Simulation summary

O vacancy holding two H in amorphous In-Ga-Zn oxide (In:Ga:Zn = 3:1:2), site-averaged value / r²SCAN (remark: a learned potential made the glass; not checked against measurements) / min. hopping barrier (single hop), H moving among metals, charge state 0: 0.68 eV
O_i in a-Ga-Zn-O (Ga:Zn = 1:2), site-averaged value / HISS (remark: a learned potential made the glass; not checked against measurements; it may sooner change its charge at most sites; a lower hop is often missed) / lowest single-hop barrier (charge 0, the O-O bond passes to another pair of O): 1.83 eV
Cl on O's site in amorphous In-Ga-Zn oxide (In:Ga:Zn = 5:1:3), mean over sites / HSE06 (relaxed in HSE06) (remark: a learned potential made the glass; not checked against measurements; a lower hop is often missed; one hop doesn't show how mobile it is) / lowest Cl hopping barrier, q = +1: 1.27 eV
V_O+H complex in a-InTaO with In:Ta = 5:1, site-averaged value / r²SCAN (remark: a learned potential made the glass; not checked against measurements; in r2SCAN it would probably ionise first at some sites) / min. hopping barrier (single hop), H moving among metals, charge state +1: 1.17 eV / lowest Eb, metal-bound H → OH, single hop, charge +1: 1.21 eV
interstitial F in amorphous InGaZnO4, mean over 3 sites with 3 Zn around the defect's anion / HSE (remark: a learned potential made the glass; not checked against measurements; a lower hop is often missed; one hop doesn't show how mobile it is) / lowest F hopping barrier, q = -1: 0.76 eV
V_O+H complex in a-InMgO with In:Mg = 5:1, site-averaged value / r²SCAN (remark: a learned potential made the glass; not checked against measurements; in r2SCAN it would probably ionise first at some sites) / min. hopping barrier (single hop), H moving among metals, charge state +1: 1.23 eV
H_i in a-In-Nb-O (In:Nb = 5:1), site-averaged value / r²SCAN (remark: a learned potential made the glass; not checked against measurements; only 4 of 12 sites gave a value; in r2SCAN it would probably ionise first at some sites) / lowest Eb, metal-bound H → OH, single hop, charge -1: 0.97 eV
interstitial F in amorphous In-Ga-Zn oxide (In:Ga:Zn = 4:2:3), mean over sites / HISS (remark: a learned potential made the glass; not checked against measurements; a lower hop is often missed; one hop doesn't show how mobile it is) / lowest F hopping barrier, q = -1: 1.47 eV
interstitial N2 in a-Ga2O3, average over sites adjacent to voids / HSE (remark: a learned potential made the glass; not checked against measurements; a lower hop is often missed; one hop doesn't show how mobile it is) / lowest single-hop migration barrier of N2 in charge state 0: 2.92 eV
interstitial O in amorphous In-Ga oxide (In:Ga = 3:1), mean over sites / HSE06 (relaxed in HSE06) (remark: a learned potential made the glass; not checked against measurements; it may sooner change its charge at some sites; a lower hop is often missed) / lowest single-hop barrier (charge -2, the spare oxide ion moves on): 0.90 eV
interstitial O in amorphous Ga-Zn oxide (Ga:Zn = 1:1), mean over sites / HSE (remark: a learned potential made the glass; not checked against measurements; a lower hop is often missed) / lowest single-hop barrier (charge -2, the spare oxide ion moves on): 0.85 eV
H_i in a-Sn-Zn-O (Sn:Zn = 1:1), site-averaged value / HISS (remark: a learned potential made the glass; not checked against measurements; in r2SCAN it would probably ionise first at some sites) / min. hopping barrier (single hop), H moving among metals, charge state -1: 1.08 eV
interstitial hydrogen in amorphous indium magnesium zinc oxide (In:Mg:Zn = 3:1:2), site-averaged value / HSE (remark: a learned potential made the glass; not checked against measurements; in r2SCAN it would probably ionise first at some sites) / min. hopping barrier (single hop), H moving among metals, charge state -1: 0.74 eV
interstitial fluorine in amorphous indium gallium zinc oxide (In:Ga:Zn = 1:1:2), site-averaged value / HSE06 (relaxed in HSE06) (remark: a learned potential made the glass; not checked against measurements; a lower hop is often missed; one hop doesn't show how mobile it is) / lowest F hopping barrier, q = -1: 1.10 eV
V_O+H complex in a-InYO with In:Y = 5:1, site-averaged value / HSE06 (relaxed in HSE06) (remark: a learned potential made the glass; not checked against measurements; in r2SCAN it would probably ionise first at some sites) / lowest Eb, metal-bound H → OH, single hop, charge +1: 1.15 eV / min. hopping barrier (single hop), H moving among metals, charge state +1: 1.33 eV
V_O in a-In-Sn-O (In:Sn = 5:1), averaged over 4 sites whose O site has 3 In and 1 Sn neighbours / HSE (remark: a learned potential made the glass; not checked against measurements) / lowest single-hop barrier, charge +2, vacancy moving: 0.56 eV